Task: estimate the r2SCAN+rVV10 result for Fr₂LiAmBr₆ (No. 225).
Answer: highest NQR line (Br) 35.7 MHz

Q: What does r2SCAN give for K₂CeUO₆ (No. 225)?
A: The highest NQR line (O) is 0.296 MHz.

Task: estimate the r2SCAN+rVV10 result for MgScGaCl₆ (No. 163).
Answer: highest NQR line (Cl) 5.73 MHz

Q: What does r2SCAN give for BaMg₂PdAl (No. 123)?
A: The highest NQR line (Al) is 5.66 MHz.

Q: What does r2SCAN give for CdRh₂O₄ (No. 227)?
A: The highest NQR line (O) is 0.201 MHz.

Q: What does r2SCAN give for Sr2GaNbO6 (Fm-3m)?
A: The highest NQR line (O) is 0.582 MHz.

Q: What does r2SCAN give for HfZrPd2Cu2Ga2 (P-4m2)?
A: The highest NQR line (Cu) is 1.31 MHz.

Q: What does r2SCAN give for Ba6Mg2In (Fmmm)?
A: The highest NQR line (In) is 1.54 MHz.